Computed values

compound	symmetry	case	functional	result
β-yttrium disilicate(110) slab	-	16.1 Å film	HSE06@PBE	calculated energy band gap 5.97 eV
HfSnS$_{2}$Se$_{2}$	Pm, no. 6	2D slab, 1 layer	hybrid DFT (HSE06)	calculated lowest direct bandgap 1.184 eV
willemite-II Si3N4	I-43d	neutral Si vacancy, 28-atom cell	MS2	net spin magnetisation per cell 4 μB; largest single-site spin moment (m$_{max}$) 0.491 μB
1T-HfS2	P-3m1	sheet, 1 layer	HSE06@PBE	calculated lowest direct bandgap 3.172 eV